Simulation summary

Compound  Space group  Functional  Calculated direct gap Eg,dir [eV]
Ba2Sc2O5  #123  BLYP  1.737
SrLi2SiTe4  #121  HSE06 hybrid DFT  1.310